Calculations on Hf4TiN5 [R-3m] with GGA-PBEsol yield a V/N of 11 A^3/atom.